First-principles data

We ran BLYP on As4 Ba2 Co1 Ir3 [C222, no. 21] (remark: doubtful: it includes the strain energy of another functional's geometry) and found that its mixing energy relative to BaIr$_2$As$_2$ and BaCo$_2$As$_2$ in the I4/mmm structure is -8.391 meV atom⁻¹.